HfPtS₄ (P1, #1) (under an applied pressure of 1.5 GPa) was studied in r2SCAN+rVV10, where its hole effective mass (harmonic mean over directions) equals 0.956 m_e.

RaSb₂O₆ (P3̄1m, #162) was studied in r2SCAN (remark: doubtful), where its hole effective mass (harmonic mean over directions) equals 1.940 m_e.

Within WC, Cs₂Cu₂ZrTe₄ (C222, #21) is found to have a hole effective mass (harmonic mean over directions) of 0.841 m_e.

Within rVV10, C₆H₁₄O₅ (C2, #5) (under an applied pressure of 3 GPa) (remark: doubtful) is found to have a hole effective mass (harmonic mean over directions) of 2.194 m_e.

Ge3SiC4 (P-6m2) (-1% uniaxial strain along [11-20]) was studied in GFN1-xTB (tight binding) (remark: doubtful: it relaxed to a cell whose proportions differ from the given one's by over 8%), where its hole effective mass (harmonic mean over directions) equals 1.813 m_e, its total energy per atom referenced to zero strain equals 1.728 meV atom⁻¹ and its uniaxial normal stress (compression negative) equals -2.983 GPa.

GdInS2 (R-3m) was studied in r2SCAN, where its hole effective mass (harmonic mean over directions) equals 0.289 m_e, its VRH shear modulus G equals 24.76 GPa, its VRH Young's modulus equals 62.88 GPa, its c11 equals 83.74 GPa, its c12 equals 23.46 GPa and its c13 equals 28.10 GPa.

Within LDA, BaRhO₆I (P312, #149) is found to have a hole effective mass (harmonic mean over directions) of 4.342 m_e.

PbMg2O3 (Immm) was studied in PBEsol, where its hole effective mass (harmonic mean over directions) equals 0.441 m_e.

Rb₃KIn₄Bi₄H₄ (R3m, #160) was studied in HSE06 (remark: doubtful), where its hole effective mass (harmonic mean over directions) equals 0.070 m_e.

InGa₂Al₃As₆ (P3m1, #156) (-0.8% axial strain in the [112̄0] direction) was studied in r2SCAN+D3(BJ), where its hole effective mass (harmonic mean over directions) equals 0.270 m_e.

Within N12, C10H6Tl2F4N4 (C2/m) (at 3 GPa) (remark: doubtful) is found to have a hole effective mass (harmonic mean over directions) of 2.227 m_e.

dimorphite (As₄S₃) (under an applied pressure of 1 GPa) was studied in r2SCAN+D3(BJ), where its hole effective mass (harmonic mean over directions) equals 0.834 m_e.